Formula  Symmetry  Method  Surface formation energy [J/m²]
Sr4Ti4O11 (120)  Amm2, #38  r²SCAN  1.20